formula & symmetry & case & theory & remark & volume [Å³/atom] \\
\hline
Co1 Si1 Y1 & P4/nmm, No. 129 & - & DFT-HSE06 & doubtful: it relaxed to a cell whose proportions differ from the given one's by over 8% & 18.4 \\
Ag2 Mg1 Se4 Sn1 & P-42m, No. 111 & ε_[001] = +1.5%, uniaxial & DFT-PBEsol & - & 26.8 \\
Ru3 V2 Zn1 & P4/mmm, No. 123 & ε_[001] = -2.4%, uniaxial & DFT-r2SCAN & - & 13.2 \\
In3GaP3Bi & Cm & - & DFT-r2SCAN & - & 27.0 \\